With DFT (r2SCAN), we obtain for β-silver metavanadate [Cm] an elastic constant (C11) of 86.9 GPa, an elastic constant (C12) of 74.6 GPa, an elastic constant (C13) of 61.4 GPa, an elastic constant (C22) of 244 GPa, an elastic constant (C23) of 96.8 GPa and an elastic constant (C33) of 111 GPa.

Calculations on BiPdCl6 [C2/m] with r2SCAN+rVV10 yield a band centre from the valence band top (filled shells, Cl 3p) of -2.88 eV.